Simulation summary

Pb2CdSeTe2 (P-3m1), neutral Te vacancy, 24-atom cell by MS-B86bl => computed largest spacing between adjacent energy levels near the Fermi level 0.276 eV, computed energy gap between occupied and unoccupied states 0.080 eV
tetragonal KGdTe4(100) slab (P4/nbm), 10.1 Å thick layer by DFT-PBEsol => largest atomic spin magnetic moment 6.988 μB
Au3SbBi2 (Cmcm), (100) surface, 13.6 Å film by DFT-PBEsol => N(E) within ~0.2 eV of E_F 0.435 states/eV per atom
Ti2SbS (R3m), neutral Sb interstitial, 52-atom cell by OFR2 => N(E) within ~0.4 eV of E_F 0.747 states/eV per atom
CaPtAs (P-6m2) by MVS => N(E) within ~0.2 eV of E_F 0.415 states/eV per atom, mean Fermi speed 6.812 10⁵ m/s
tetragonal Y8Ge5Sn (I-4), V_Ge^0 center (site 1 of 2), 28-atom supercell by DFT-r2SCAN => N(E) within ~0.4 eV of E_F 0.575 states/eV per atom
InAl5P2As4 (Pm), neutral As vacancy (site 2 of 4), 24-atom cell, from the pure elements by DFT-PBEsol => formation energy 2.5 eV
orthorhombic Ti2TaGe6 (C222) by DFT-HSE06 => N(E) within ~0.4 eV of E_F 0.263 states/eV per atom
orthorhombic La4RuIr(100) slab (Cmmm), 18.8 Å thick layer by HISS+SOC => computed band gap 0.0 eV
tetragonal Hf2NiZnN(100) slab (P4/nmm), 6.8 Å thick layer by r2SCAN+SOC => work function Φ 3.8 eV
RuCoPbO6 (P312), neutral H interstitial, 27-atom cell by DFT-HSE06 => net magnetic moment of the simulation cell (spin only) 4.952 μB, largest atomic spin magnetic moment 1.253 μB
monoclinic BaPtPd2 (C2/m), N_i^0 center, supercell size: 36 atoms, reference: pure elements by TM (remark: doubtful: it includes the strain energy of another functional's geometry) => formation energy 1.2 eV
trigonal Au5CuSn6 (P-31m) by DFT-PBEsol => wavenumber of the lowest-lying optical phonon at the Brillouin zone centre (negative if imaginary) 36.55 cm-1
orthorhombic SnSCNF (Pnma), V_Sn^0 center, supercell size: 40 atoms, reference: pure elements by rVV10 => formation energy 4.0 eV
rhombohedral In4PSb3 (R3m), V_Sb^0 center (site 2 of 3), 32-atom supercell by r2SCAN+SOC => N(E) within ~0.4 eV of E_F 0.132 states/eV per atom
kesterite-type copper zinc tin selenide, Nb_Cu center (site 1 of 2), 1 of 10 replaced by r2SCAN+D3(BJ)-ATM (remark: doubtful: the moment doesn't fit the electron count, so bands are partly filled on this k-mesh) => net magnetic moment of the simulation cell (spin only) 0.963 μB, largest atomic spin magnetic moment 0.814 μB